Computed values

Co$_3$PtNi$_8$ (C2/m) by GGA-PBEsol => mass density 10.71 g/cm^3, nearest-neighbor distance averaged over all atoms 2.451 Å, cell length a 8.628 Å, unit-cell parameter b 4.974 Å, c-axis lattice parameter 6.078 Å, conventional unit-cell parameter β 90.11 deg